Simulation summary

tetragonal AgRbSi2 [P4/mmm]
functional: AM05
remark: doubtful
mean electronic dielectric constant ε∞: 4.907
static refractive index n(0) averaged over directions: 2.215

Cs5CuO2Te [P4/mmm], at 0.5 GPa
functional: r2SCAN+D3(BJ)-ATM
remark: doubtful
mean electronic dielectric constant ε∞: 3.565
static refractive index n(0) averaged over directions: 1.888

CaCu2Se2 [P-3m1]
functional: GAM
remark: doubtful
mean electronic dielectric constant ε∞: 8.344
static refractive index n(0) averaged over directions: 2.889

monoclinic ZrLi2RbKTe4 [P2]
functional: r²SCAN
mean electronic dielectric constant ε∞: 4.486
static refractive index n(0) averaged over directions: 2.118

tetragonal HfCs2Br5I [I4mm], +2% [110] uniaxial strain
functional: r2SCAN+D3(BJ)
mean electronic dielectric constant ε∞: 3.203
static refractive index n(0) averaged over directions: 1.790

rhombohedral IrCsTe2 [R-3m]
functional: r2SCAN+D3(BJ)-ATM
remark: doubtful
mean electronic dielectric constant ε∞: 10.88
static refractive index n(0) averaged over directions: 3.298

monoclinic Sn4Sr2TeS5 [C2]
functional: r²SCAN
remark: doubtful: the cells may differ in a second way, such as a distortion that only some of them made, so their differences needn't come from the stated change
mean electronic dielectric constant ε∞: 10.54

triclinic InAlLi2SeS3 [P1]
functional: r²SCAN
mean electronic dielectric constant ε∞: 4.500
static refractive index n(0) averaged over directions: 2.121

BaInAs [P3m1]
functional: AK13
remark: doubtful
mean electronic dielectric constant ε∞: 11.55
static refractive index n(0) averaged over directions: 3.399

orthorhombic SnSi5C6 [Pmm2]
functional: GGA-PBEsol
remark: doubtful
mean electronic dielectric constant ε∞: 7.620
static refractive index n(0) averaged over directions: 2.760

orthorhombic SrRa2S3 [Immm]
functional: GGA-PBEsol
mean electronic dielectric constant ε∞: 4.890
static refractive index n(0) averaged over directions: 2.211

cubic C [Fd-3m]
functional: DFT-LDA
mean electronic dielectric constant ε∞: 5.766
static refractive index n(0) averaged over directions: 2.401
optical anisotropy Δn (ne − no): 0.000
observed: electronic permittivity = 5.76 (diamond, square of refractive index), refractive index = 2.419 (diamond, at 589 nm, yellow light); C (graphite, P63/mmc): size of the birefringence = 0.5 (single crystal)

cubic TiAg3LiSe4 [P-43m]
functional: PBEsol+U
mean electronic dielectric constant ε∞: 6.933
static refractive index n(0) averaged over directions: 2.633
optical anisotropy Δn (ne − no): 0.000

triclinic HfAu2Cs2Se3S [P1], constrained to the Cs2Ag2HfSe3S lattice
functional: r²SCAN
mean electronic dielectric constant ε∞: 5.384
static refractive index n(0) averaged over directions: 2.320

tetragonal ordered Al0.5In0.5N [P-4m2], +1% [100] uniaxial strain
functional: SOGGA11
remark: doubtful
mean electronic dielectric constant ε∞: 6.124
static refractive index n(0) averaged over directions: 2.475

orthorhombic InScMgS4 [Imma]
functional: GGA-PBEsol
remark: doubtful
mean electronic dielectric constant ε∞: 7.350
Tr(κL)/3 at 300 K: 7.697 W/(m K)
Tr(κL)/3 at 300 K with zero isotopic mass variance: 7.720 W/(m K)
static refractive index n(0) averaged over directions: 2.711

hexagonal SrLiAs [P-6m2]
functional: GGA-PBEsol
remark: doubtful
mean electronic dielectric constant ε∞: 9.673
static refractive index n(0) averaged over directions: 3.110

trigonal Ca2Ba2O2SeTe [P3m1]
functional: SOGGA
mean electronic dielectric constant ε∞: 4.524
static refractive index n(0) averaged over directions: 2.127
optical anisotropy Δn (ne − no): -0.030

rhombohedral InSc6N7 [R-3]
functional: EV93
mean electronic dielectric constant ε∞: 9.672
static refractive index n(0) averaged over directions: 3.110

orthorhombic HgBeS2 [Pmc21]
functional: GGA-PBEsol
remark: doubtful
mean electronic dielectric constant ε∞: 7.463
static refractive index n(0) averaged over directions: 2.732

monoclinic InAlSSe2 [Cc]
functional: r2SCAN+D3(BJ)
mean electronic dielectric constant ε∞: 5.649
static refractive index n(0) averaged over directions: 2.377

trigonal LaLi2NaP2 [P-3m1]
functional: GGA-PBEsol
remark: doubtful
mean electronic dielectric constant ε∞: 10.87
static refractive index n(0) averaged over directions: 3.298

Cd2SnSiN4 [I-4]
functional: DFT-LDA
remark: doubtful
mean electronic dielectric constant ε∞: 6.955
static refractive index n(0) averaged over directions: 2.637

orthorhombic ZnBeTeSe [Pmc21]
functional: r2SCAN+D3(BJ)-ATM
mean electronic dielectric constant ε∞: 6.679
static refractive index n(0) averaged over directions: 2.584

hexagonal CdBaSe2 [P63/mmc]
functional: GGA-PBEsol
remark: doubtful
mean electronic dielectric constant ε∞: 7.919
static refractive index n(0) averaged over directions: 2.814

SiN [Pnnm]
functional: r2SCAN+D3(BJ)
mean electronic dielectric constant ε∞: 4.829
static refractive index n(0) averaged over directions: 2.197
observed: SiN (phase not stated): refractive index = 2.2 (at 1550 nm, LPCVD film, nominal composition)

BaHfAs2O8 [C2/m]
functional: GGA-PBEsol
mean electronic dielectric constant ε∞: 3.300
static refractive index n(0) averaged over directions: 1.817

rhombohedral AgLi4Cl5 [R3m], constrained to the Li4AgBr5 lattice
functional: r2SCAN+D3(BJ)
mean electronic dielectric constant ε∞: 2.404
static refractive index n(0) averaged over directions: 1.550
optical anisotropy Δn (ne − no): -0.009

tetragonal GaAlAu2S4 [I-4]
functional: r²SCAN
remark: doubtful
mean electronic dielectric constant ε∞: 7.617
static refractive index n(0) averaged over directions: 2.760

CaNbNO2 [P4mm]
functional: DFT-LDA
mean electronic dielectric constant ε∞: 5.266
static refractive index n(0) averaged over directions: 2.295
optical anisotropy Δn (ne − no): 0.066

cubic IrAsSe [P213]
functional: N12
mean electronic dielectric constant ε∞: 17.10
static refractive index n(0) averaged over directions: 4.135
optical anisotropy Δn (ne − no): 0.000

triclinic KI2 [P-1]
functional: GGA-PBEsol
mean electronic dielectric constant ε∞: 4.565
static refractive index n(0) averaged over directions: 2.137